Computed values

Task: estimate the HSE06 result for a complex of a Fe substitutional on Ga and a Sc substitutional on Ga in wurtzite GaN (No. 186) (charge 0, spin 5/2, about C1 symmetry, nucleus: Ga with 4 N at 1.93 to 1.96 Å, 3.24 Å from the atom with the most spin).
Answer: nuclear quadrupole coupling constant (NQCC) of gallium-69 4.51 MHz, quadrupolar asymmetry parameter η_Q 0.40, Voronoi spin population of the atom 0.010 electrons, local s-channel spin population (PAW-sphere projection) 0.002 electrons, p-projected spin magnetization within the atom's PAW sphere 0.005 electrons and d-orbital spin population in the atom's PAW sphere 0.004 electrons